First-principles data

1. monoclinic AgAu3Sn(110) surface (C2/c, No. 15), 9.1 Å film: OFR2 WF 4.57 eV